r2SCAN+D3(BJ)-ATM predicts that Ag2CdSiSSe3(010) surface (space group Cm) (4.1 Å film) has an E_vac − E_CBM of 3.4 eV.